Computed values

compound; case; method; remark; result
Pca2₁ HfO2 with Si on 3.12% and Ce on 3.12% of the cation sites; zero external stress, one Hf30SiCeO64 SQS supercell, one domain, index 1 for the long axis and 3 for the polar axis, pointing along P relative to fluorite; PBEsol; not checked against measurements; piezoelectric constant d33,f of a clamped film (along c) -3.93 pm/V
Pca2₁ ZrO2 with 6.25% Ca on cation sites, compensated by vacancies on 3.12% of O sites; biaxially strained (0%) (111) film, one Zr30Ca2O62 special quasi-random supercell, monodomain state, direction 1 the long axis and direction 3 the polar axis, with P measured from fluorite; PBEsol; "not checked against measurements; the polar phase is strongly distorted"; piezoelectric constant d33,f of a clamped film (along its normal) 2.48 pm/V
Ca-Ti co-doped wurtzite GaN with 8.33% Ca and 8.33% Ti on the cation sites; film orientation (0001), 0% biaxial strain, single quasi-random Ga40Ca4Ti4N48 supercell, mono-domain; r2SCAN+rVV10; this method missed its lab check; piezoelectric constant d33,f of a clamped film (along its normal) 3.72 pm/V
Pca2₁ HfO2 with Ga on 9.38% and V on 9.38% of the cation sites; zero external stress, one Hf26Ga3V3O64 SQS supercell, one domain, index 1 for the long axis and 3 for the polar axis, pointing along P relative to fluorite; r2SCAN+rVV10; "not checked against measurements; functionals disagree widely"; piezoelectric constant d33,f of a clamped film (along c) -4.07 pm/V